DFT results

amorphous InGaZnO4 of low density (5.24 g/cm³), Ga atom (with a share of the trapped electrons; neighbours O at 1.85, 1.92 and 1.93 Å; nearest metal Ga at 2.42 Å; 3.63 Å from the defect) at interstitial H (charge -1; as a hydroxyl; nearest metals Zn at 2.5 Å, Ga at 2.7 Å, In at 2.9 Å, Ga at 3.3 Å and Ga at 3.6 Å) by HSE06 on r²SCAN geometries (remark: such values missed their lab check; a learned potential made the glass; metals trap two of the electrons, and in HSE06 such forms are almost never as stable as charge +1; includes a lasting rearrangement of the glass) -> quadrupole interaction constant C_Q of the ⁷¹Ga nucleus -31.3 MHz, EFG tensor asymmetry 0.11
amorphous In-Ga-Zn oxide (In:Ga:Zn = 1:1:2), Ga atom (bonded to 4 O; 3.11 Å from the defect) at an O vacancy (charge +2; the missing O was bonded to 1 In, 1 Ga and 2 Zn; nearest metals Zn at 1.8 Å, In at 2.3 Å, Zn at 2.5 Å, Zn at 3.0 Å and Ga at 3.1 Å) by HSE06 on r²SCAN geometries (remark: such values missed their lab check; a learned potential made the glass; includes a lasting rearrangement of the glass; the sign means little, as η is near 1) -> quadrupole interaction constant C_Q of the ⁷¹Ga nucleus -20.8 MHz
amorphous In-Ga-O with In:Ga = 1:5, Ga atom (bonded to 4 O; 3.15 Å from the defect) at an O vacancy (charge +2; the missing O was bonded to 2 In and 2 Ga; nearest metals Ga at 2.0 Å, In at 2.4 Å, In at 3.0 Å, Ga at 3.1 Å and In at 3.3 Å) by HSE06 on r²SCAN geometries (remark: such values missed their lab check; a learned potential made the glass; includes a lasting rearrangement of the glass; the sign means little, as η is near 1) -> quadrupole interaction constant C_Q of the ⁷¹Ga nucleus 8.4 MHz
amorphous Ga2O3, Ga atom (bonded to 4 O; to 5 O without the defect; 2.07 Å from the defect) at an O vacancy (charge +2; the missing O was bonded to 3 Ga; nearest metals Ga at 2.1 Å, Ga at 2.4 Å, Ga at 3.0 Å, Ga at 3.2 Å and Ga at 3.5 Å) by DFT-r2SCAN (remark: such values missed their lab check; a learned potential made the glass; the structure isn't a minimum in HSE06; includes a lasting rearrangement of the glass) -> quadrupole interaction constant C_Q of the ⁷¹Ga nucleus 24.7 MHz, EFG tensor asymmetry 0.42
amorphous In-Ga oxide (In:Ga = 1:1), Ga atom (bonded to 5 O; to 4 O without the defect; 2.78 Å from the defect) at an O vacancy (charge +2; the missing O was bonded to 2 In and 1 Ga; nearest metals In at 2.2 Å, In at 2.4 Å, Ga at 2.8 Å, Ga at 3.1 Å and Ga at 3.4 Å) by LAK on r²SCAN geometries (remark: such values missed their lab check; a learned potential made the glass; includes a lasting rearrangement of the glass; the sign means little, as η is near 1) -> quadrupole interaction constant C_Q of the ⁷¹Ga nucleus -20.5 MHz
amorphous In-Ga-O with In:Ga = 3:1, Ga atom (neighbours O at 1.79, 1.82 and 1.83 Å; H at 1.67 Å; nearest metal Ga at 3.06 Å; 1.67 Å from the defect) at an O vacancy holding one H (charge -1; as H on metal; the missing O was bonded to 2 In and 2 Ga; nearest metals Ga at 2.0 Å, In at 2.2 Å, In at 2.4 Å, Ga at 2.5 Å and Ga at 3.3 Å) by DFT-r2SCAN (remark: such values missed their lab check; a learned potential made the glass; it may ionize in a larger cell; metals trap two of the electrons, and in HSE06 such forms are almost never as stable as charge +1; includes a lasting rearrangement of the glass; the sign means little, as η is near 1) -> quadrupole interaction constant C_Q of the ⁷¹Ga nucleus -17.2 MHz, EFG tensor asymmetry 1
non-crystalline In–Ga–Zn oxide with [In]:[Ga]:[Zn] = 4:2:3, Ga atom (bonded to 4 O; 3.78 Å from the defect) at interstitial H (charge +1; as a hydroxyl; nearest metals Zn at 2.5 Å, In at 2.6 Å, Ga at 2.6 Å, In at 3.3 Å and Ga at 3.4 Å) by DFT-r2SCAN (remark: such values missed their lab check; a learned potential made the glass; includes a lasting rearrangement of the glass) -> quadrupole interaction constant C_Q of the ⁷¹Ga nucleus 13.5 MHz, EFG tensor asymmetry 0.85
amorphous In-Ga-O with In:Ga = 2:1, Ga atom (bonded to 5 O; 3.61 Å from the defect) at interstitial H (charge +1; as a hydroxyl; nearest metals Ga at 2.4 Å, In at 2.4 Å, Ga at 2.6 Å, Ga at 2.6 Å and In at 2.8 Å) by HSE06 on r²SCAN geometries (remark: such values missed their lab check; a learned potential made the glass; includes a lasting rearrangement of the glass; the sign means little, as η is near 1) -> quadrupole interaction constant C_Q of the ⁷¹Ga nucleus -13.5 MHz
non-crystalline In–Ga–Zn oxide with [In]:[Ga]:[Zn] = 1:3:2, Ga atom (bonded to 4 O at 1.82 to 1.89 Å) (the higher in coupling of 2 such), sample 2, generated by quenching, no defect introduced by HSE06 on r²SCAN geometries (remark: such values missed their lab check; a learned potential made the glass) -> quadrupole interaction constant C_Q of the ⁷¹Ga nucleus 12.8 MHz
amorphous Ga-Zn oxide (Ga:Zn = 5:1), Ga atom (bonded to 4 O; 3.83 Å from the defect) at an O vacancy (charge 0; the missing O was bonded to 3 Ga; nearest metals Ga at 1.6 Å, Ga at 1.6 Å, Ga at 2.3 Å, Ga at 3.3 Å and Ga at 3.7 Å) by HSE06 on r²SCAN geometries (remark: such values missed their lab check; a learned potential made the glass) -> quadrupole interaction constant C_Q of the ⁷¹Ga nucleus -15.9 MHz
non-crystalline In–Ga–Zn oxide with [In]:[Ga]:[Zn] = 1:2:1, Ga atom (bonded to 4 O; 3.17 Å from the defect) at interstitial H (charge -1; as a hydroxyl; nearest metals Ga at 2.3 Å, Zn at 2.3 Å, In at 2.6 Å, Ga at 2.8 Å and Ga at 3.0 Å) by DFT-r2SCAN (remark: such values missed their lab check; a learned potential made the glass; it may ionize in a larger cell; metals trap two of the electrons, and in HSE06 such forms are almost never as stable as charge +1) -> quadrupole interaction constant C_Q of the ⁷¹Ga nucleus 14.5 MHz, EFG tensor asymmetry 0.40
amorphous Ga-Zn-O with Ga:Zn = 1:1, Ga atom (bonded to 4 O; 2.51 Å from the defect) at an O vacancy holding one H (charge +1; as H on metal; the missing O was bonded to 2 Ga and 2 Zn; nearest metals Ga at 1.8 Å, Zn at 2.0 Å, Ga at 2.5 Å, Zn at 2.7 Å and Zn at 2.9 Å) by HSE06 on r²SCAN geometries (remark: such values missed their lab check; a learned potential made the glass) -> quadrupole interaction constant C_Q of the ⁷¹Ga nucleus 16.9 MHz
non-crystalline In–Ga–Zn oxide with [In]:[Ga]:[Zn] = 1:1:4, Ga atom (bonded to 4 O; 3.41 Å from the defect) at an O vacancy (charge 0; the missing O was bonded to 1 In and 3 Zn; nearest metals Zn at 1.5 Å, Zn at 1.7 Å, Zn at 1.8 Å, In at 2.3 Å and Zn at 3.3 Å) by DFT-r2SCAN (remark: such values missed their lab check; a learned potential made the glass) -> quadrupole interaction constant C_Q of the ⁷¹Ga nucleus -13.8 MHz, EFG tensor asymmetry 0.73